Computed values

With MACE-MPA-0 (machine-learned potential), we obtain for Mg2SnGeO6 (R3) a formation energy from the elements of -2.2 eV atom⁻¹. Calculations on Gd4PtGa12 (Im-3m) with PBE+U yield a formation energy from the elements of -0.6 eV atom⁻¹. Calculations on Ag2NiSn (Pm, no. 6) with DFT-PBE (remark: doubtful: it includes the strain energy of another functional's geometry) yield a formation energy from the elements of 0.1 eV atom⁻¹. Calculations on zirconium(IV) sulfide (P6_3/mmc, no. 194) with PBE+D3(BJ) yield a formation energy from the elements of -1.5 eV atom⁻¹. In experiments on ZrS2 (P-3m1), the formation enthalpy is -135.3 kcal/mol (298 K). Calculations on Sr2Pd5Cd5 (P-6m2, no. 187) with DFT-PBEsol (remark: doubtful: it includes the strain energy of another functional's geometry) yield a formation energy from the elements of -0.4 eV atom⁻¹. Calculations on HfZrTa2Si4 (Pm, no. 6) with PET-OMat-S (machine-learned potential) yield a formation energy from the elements of -0.7 eV atom⁻¹. Calculations on Cd4S3Se (R-3m) with PET-OMAD-S (machine-learned potential) yield a formation energy from the elements of -0.5 eV atom⁻¹. Calculations on cubic SrHfO3 (Pm-3m) with SevenNet-l3i5 (machine-learned potential) yield a formation energy from the elements of -3.4 eV atom⁻¹. In experiments on SrHfO3 (monoclinic), the formation enthalpy is -1827 kJ/mol. Calculations on TaWRu (Amm2) with MACE-MPA-0 (machine-learned potential) yield a formation energy from the elements of -0.1 eV atom⁻¹. Calculations on Sr2ZrRuO6 (P4/mmm) with DFT-PBEsol (remark: doubtful: it includes the strain energy of another functional's geometry) yield a formation energy from the elements of -2.6 eV atom⁻¹. Calculations on half-Heusler LaPtBi (F-43m) with DFT (LDA) yield a formation energy from the elements of -1.0 eV atom⁻¹. With DFT-PBEsol, we obtain for ruthenium sesquioxide (R-3c, no. 167) a formation energy from the elements of -0.8 eV atom⁻¹. Calculations on TiTa2MoCo8 (P3m1, no. 156) with MACE-MPA-0 (machine-learned potential) yield a formation energy from the elements of -0.2 eV atom⁻¹. With DFT-r2SCAN, we obtain for MgCd5S3Se3 (P3m1, no. 156) a formation energy from the elements of -0.9 eV atom⁻¹. With PBE+U, we obtain for NaLaCo6O8 (Pm-3, no. 200) a formation energy from the elements of -1.6 eV atom⁻¹. Calculations on NaBiO2 (C2/m, no. 12) with DFT-PBEsol (remark: doubtful: it includes the strain energy of another functional's geometry) yield a formation energy from the elements of -1.3 eV atom⁻¹.